DFT results

The removal of one surface atom as GeBr(g) on initially bare Si0.5Ge0.5(100), with buckled dimers (p(2×2)), after adsorbing 4.9 Br per nm² (periodic surface cell, 1.23 nm² in area) was studied in r2SCAN+rVV10 (remark: not checked against measurements; an upper bound; one random arrangement of the alloy), where its removal energy (at the easiest site found, with any ligands taken from the surface) equals 4.93 eV. The removal of one surface atom as SiH2(g) on initially bare Si(100), with buckled dimers (p(2×2)), after adsorbing 3.4 H per nm² (1.18 nm² cell) was studied in HSE06//r2SCAN+rVV10 (remark: not checked against measurements; an upper bound), where its removal energy (at the easiest site found, with any ligands taken from the surface) equals 6.48 eV. The removal of one surface atom as CuI2(g) on initially bare Cu(111), after adsorbing 13.7 I per nm² (0.66 nm² cell) was studied in RPBE//r2SCAN+rVV10 (remark: not checked against measurements; a rebuilt layer, which a real surface needn't reach; an upper bound; r2SCAN+rVV10's magnetism here may be an artefact), where its removal energy (at the easiest site found, with any ligands taken from the surface) equals 0.89 eV. The removal of one surface atom as HfF4(g) on initially bare m-HfO2(-111) after substitution of 5.3 O/nm² by 2 F per O removed (periodic surface cell, 1.31 nm² in area) was studied in r2SCAN+rVV10 (remark: not checked against measurements; an upper bound), where its removal energy (at the easiest site found, with any ligands taken from the surface) equals 5.47 eV. Within RPBE//r2SCAN+rVV10, the removal of one surface atom as NH3(g) on AlN(10-10), with one F on each top Al and one H on each top N, after adsorbing 2.2 HF per nm² (periodic surface cell, 0.93 nm² in area) (remark: not checked against measurements; a rebuilt layer, which a real surface needn't reach; an upper bound) is found to have a removal energy (at the easiest site found, with any ligands taken from the surface) of 0.53 eV. The removal of one surface atom as AlBr2(g) on initially bare Al(111), after adsorbing 7.3 Br per nm² (0.83 nm² cell) was studied in rev-vdW-DF2//r2SCAN+rVV10 (remark: not checked against measurements; a rebuilt layer, which a real surface needn't reach; an upper bound), where its removal energy (at the easiest site found, with any ligands taken from the surface) equals 2.17 eV.